Simulation summary

With DFT (PBE), we obtain for hawleyite (CdS) (ε_biax = -0.5% in the (001) plane) (remark: doubtful) a static dielectric constant of 10.2. In the lab, unstrained CdS (wurtzite, P63mc) shows a static permittivity of 9.12 (one of two values listed).
Calculations on 1T-TiSSe [P3m1] with r²SCAN+D3(BJ) yield a DOS within ~0.2 eV of EF of 0.168 states/eV per atom, an average Fermi velocity of 2.828 10⁵ m/s, an isotropic shear modulus μ (Hill approximation) of 28.25 GPa, an aggregate Young's modulus Y (VRH) of 68.85 GPa, an elastic stiffness c11 of 135.3 GPa and an elastic stiffness c12 of 29.55 GPa.
Calculations on ZnAl2Se4 [I-4] (-3% uniaxial strain along [001]) with PET-OMat-S (machine-learned potential) yield a lowest optical-branch frequency at the BZ center (negative for an imaginary mode) of 79.39 cm^-1.
Calculations on trigonal ScLuO3 [P3m1] (-3% axial strain in the [1-100] direction) with PW91 yield a calculated band gap of 3.61 eV.